Computed values

Crystal & Space group & Case & Functional & Remark & Smallest-magnitude principal value of the ¹¹⁹Sn hyperfine tensor [MHz] & Principal ¹¹⁹Sn hyperfine coupling constant of intermediate magnitude [MHz] & Largest-magnitude principal value of the ¹¹⁹Sn hyperfine tensor [MHz] \\
\hline
rutile SnO2 & P42/mnm & Co on Sn's site, charge +1, spin 1, about C2v symmetry, nucleus: Sn with 6 O at 2.06 to 2.09 Å, 3.15 Å from the atom with the most spin, mean of 2 alike & HSE & the ground state is unsure; the isotropic part lacks core polarization & 18.2 & 19.3 & 19.6 \\